WC predicts that Mo2 Nb3 Ta3 W4 (space group I4/mmm, tetragonal) (remark: doubtful: it includes the strain energy of another functional's geometry) has an alloy formation enthalpy from the P4/mmm parent compounds Ta₃W₂Mo and Nb₃W₂Mo of -0.071 meV/atom.